| Compound | Space group | System | Method | Remark | Result |
|---|---|---|---|---|---|
| tetragonal WTeO6 | P4mm, no. 99 | - | PET-OMAD-S (machine-learned potential) | - | mean atomic volume 14.3 A^3/atom |
| Ta3Hf5Si8 | Pmm2 | - | r2SCAN | doubtful: it includes the strain energy of another functional's geometry | ΔHf -0.35 eV atom⁻¹ |
| Nb2WMoS8 | P-6m2 | +1% uniaxial strain along [11-20] | GFN1-xTB (tight binding) | doubtful: it relaxed to a cell whose proportions differ from the given one's by over 8% | computed band gap 0.00 eV |
| Cu3TeS3Cl | R3m | +3% shear strain between [1-100] and [11-20] | HSE06 | - | computed smallest direct gap 1.760 eV |